Computed values

barium plumbate in Pnma; r²SCAN+rVV10; E_f: -1.87 eV atom⁻¹
ordered AgGa0.75Al0.25S2O8 in C2/m; r²SCANh; calculated E_gap: 4.76 eV